compound & case & functional & remark & result \\
\hline
beryllium and germanium co-doped zinc blende GaN, 16.7 at.% Be and 16.7 at.% Ge on the cation sublattice & zero external stress, random alloy modelled by one Ga$_{32}$Be$_{8}$Ge$_{8}$N$_{48}$ SQS & PBEsol & the same calculation in HSE06 missed its lab check & calculated bandgap energy (counting any defect levels) 1.95 eV \\
strontium- and hafnium-codoped wurtzite GaN, with 25% and 25% of cation sites occupied, respectively & 0 GPa, one Ga$_{24}$Sr$_{12}$Hf$_{12}$N$_{48}$ quasirandom supercell, spatially uniform +P to −P switching through P6_3/mmc & HSE06 on r2SCAN+rVV10 geometries & - & calculated bandgap energy (at the transition state) 2.14 eV \\
rock-salt AlN co-doped with 25 at.% Be and 25 at.% Zr (cation basis) & zero external stress, random alloy modelled by one Al$_{24}$Be$_{12}$Zr$_{12}$N$_{48}$ SQS & LDA & the same calculation in HSE06 missed its lab check & calculated bandgap energy (counting any defect levels) 1.60 eV \\
anatase-type TiO$_{2}$ with Ti-site co-doping by 1 Dy and 1 Ta per 16 formula units & stress-free P1 structure, lowest-energy arrangement identified & HSE06 on r2SCAN+rVV10 geometries & not checked against measurements; 4f levels left out & calculated bandgap energy 3.69 eV \\
bilayer of GaSe-type Ga2SSe (Se-Ga-Ga-S from the bottom) on GaS in AbbA CbbC stacking & sites labeled bottom to top, uppercase for anions and lowercase for cations, strained to the same lattice parameter & HSE06 on r2SCAN+rVV10 geometries & not checked against measurements & calculated bandgap energy 2.67 eV \\
P21/c Hf$_{0.5}$Zr$_{0.5}$O$_{2}$ with 6.25% of the cations replaced by Tb, charge-balanced by O vacancies at 1.56% site concentration & zero external stress, random alloy modelled by one Hf$_{15}$Zr$_{15}$Tb$_{2}$O$_{63}$ SQS & HSE06 on r2SCAN+rVV10 geometries & not checked against measurements; 4f levels left out & calculated bandgap energy (counting any defect levels) 5.29 eV \\
bilayer of GaSe-type GaInSe2 (Se-In-Ga-Se from the bottom) on GaSe-type GaInSe2 (Se-Ga-In-Se from the bottom) in AbbA BccB stacking & site order: bottom to top, uppercase = anion & HSE06 on r2SCAN+rVV10 geometries & not checked against measurements & calculated bandgap energy 1.93 eV \\
a parallel bilayer of CdCl2 on HfSe2 in AbC BcA stacking & sites lettered from the bottom, anions in capitals, strained to a common lattice & HSE06 on r2SCAN+rVV10 geometries & not checked against measurements & calculated bandgap energy 1.36 eV \\
tetragonal (P42/nmc) HfO2 with La on 3.12% of the cation sites and H on 1.56% of the anion sites & stress-free, one quasi-random Hf31LaO63H cell & HSE06 on r2SCAN+rVV10 geometries & not checked against measurements & calculated bandgap energy (counting any defect levels) 6.03 eV \\
wurtzite-type AlN substituted with calcium on 6.25% of the cation sites and compensating nitrogen vacancies on 2.08% of the nitrogen sites & 0 GPa, one Al$_{45}$Ca$_{3}$N$_{47}$ quasirandom supercell, spatially uniform +P to −P switching through P6_3/mmc & HSE06 on r2SCAN+rVV10 geometries & - & calculated bandgap energy (at the transition state) 2.19 eV \\
polar Pca2₁ Hf$_{0.5}$Zr$_{0.5}$O$_{2}$ with cation-site fractions of 3.12% Si and 3.12% Ce & at zero stress, one Hf$_{15}$Zr$_{15}$SiCeO$_{64}$ SQS realization, spatially uniform switching, roles of polar and spacer layers exchanged & HSE06 on r2SCAN+rVV10 geometries & another path to the same state is lower & calculated bandgap energy (at the transition state) 4.19 eV \\
polar o-Hf$_{0.5}$Zr$_{0.5}$O$_{2}$ with 12.5% of the cations replaced by Al and 3.12% of the O sites left vacant as compensation & epitaxially strained to the (111) plane of the polar phase at 0% biaxial strain, in its own lowest-energy orientation, single Hf$_{14}$Zr$_{14}$Al$_{4}$O$_{62}$ SQS & HSE06 on r2SCAN+rVV10 geometries & not checked against measurements; the best-oriented polar phase is strongly distorted & calculated bandgap energy (counting any defect levels) 4.94 eV \\